Computed values

PBEsol + dilute-defect thermodynamics run on Cu3Al (Pmmn, No. 59), Al monovacancy (V_{Al}), with the a axis shorter than b (remark: not checked against measurements) finished: effective formation energy at low temperature (stoichiometric crystal) = 1.67 eV
RPBE + dilute-defect thermodynamics run on Al2Y (Fd-3m, No. 227), Al self-interstitial (Al_{i}) (remark: not checked against measurements; a host atom left its site as it relaxed) finished: effective formation energy at low temperature (stoichiometric crystal) = 3.56 eV
PBEsol + dilute-defect thermodynamics run on Al3Li (Pm-3m, No. 221), antisite Li on the Al sublattice (Li_{Al}) (remark: not checked against measurements; defects are too plentiful for the dilute model) finished: effective formation energy at low temperature (stoichiometric crystal) = 0.23 eV
RPBE + dilute-defect thermodynamics run on Mo3Si (trimolybdenum silicide) (Pm-3n, No. 223), Mo monovacancy (V_{Mo}) (remark: not checked against measurements) finished: effective formation energy at low temperature (stoichiometric crystal) = 1.92 eV